Q: What does PBE give for the (100) surface plane of InBi (indium monobismuthide) (No. 129) (4.9-Å-thick slab) (remark: doubtful)?
A: The work function φ is 4.1 eV.